compound & symmetry & case & method & remark & solute-vacancy binding energy (positive if they attract) [eV] \\
\hline
Al3Ru2 & I4/mmm, No. 139 & vacancy-mediated calcium diffusion, substituting for Ru, as a complex with a vacant Ru site & RPBE on r2SCAN geometries & not checked against measurements & 1.31 \\
NbC & Fm-3m, No. 225 & vacancy-mediated silicon diffusion, substituting for Nb, as a complex with a vacant Nb site & RPBE on r2SCAN geometries & not checked against measurements; the ideal crystal is unstable in this method & 0.04 \\
Ti2N & P42/mnm & Nb migration by the vacancy mechanism, on Ti's site, paired with a vacancy of Ti & PBEsol on r2SCAN geometries & not checked against measurements & 0.18 \\
Ti2CN & I4_1/amd, No. 141 & vacancy-mediated gallium diffusion, ordered alloy, substitutional on the Ti site, paired with a Ti vacancy & r2SCAN meta-GGA & not checked against measurements & 0.09 \\
MoN & Pnma, No. 62 & vacancy-mediated lanthanum diffusion, Mo-site substitution plus Mo vacancy, b < c < a cell convention & r2SCAN meta-GGA & not checked against measurements; the perfect host can distort, which makes this less sure; a structure wasn't relaxed in its final electronic state & 1.91 \\
HfN & Fm-3m, No. 225 & vacancy-mediated chromium diffusion, substituting for Hf, as a complex with a vacant Hf site & RPBE on r2SCAN geometries & not checked against measurements & 0.19 \\
PtAl2 & Fm-3m & W migration by the vacancy mechanism, on Al's site, paired with a vacancy of Al & r2SCAN meta-GGA & not checked against measurements & 0.02 \\
NbN & P-6m2 & Rh migration by the vacancy mechanism, on N's site, paired with a vacancy of N & PBEsol on r2SCAN geometries & not checked against measurements & 0.87 \\
RhSi & Pnma, No. 62 & vacancy-mediated osmium diffusion, Rh-substitutional, in a pair with V_Rh, axes chosen so that c > a > b & r2SCAN meta-GGA & not checked against measurements & 0.23 \\
TiSi & Pnma, No. 62 & vacancy-mediated manganese diffusion, Ti-site substitution plus Ti vacancy, b < c < a cell convention & r2SCAN meta-GGA & not checked against measurements & 0.21 \\
RuTi & Pm-3m & Hf migration by the vacancy mechanism, starting from Hf on Ru's site and a vacancy of Ru, whose lowest pair has Hf moved to Ti's site & r2SCAN meta-GGA & not checked against measurements; a structure wasn't relaxed in its final electronic state; may not be converged with the cell's size; the host rearranges differently round the pair and the lone vacancy & 1.08 \\
ZrSi2 & Cmcm, No. 63 & vacancy-mediated iron diffusion, on Zr's site, paired with a Zr vacancy, axes c < a < b & optB86b-vdW on r2SCAN geometries & not checked against measurements; may not be converged with the cell's size & 0.66 \\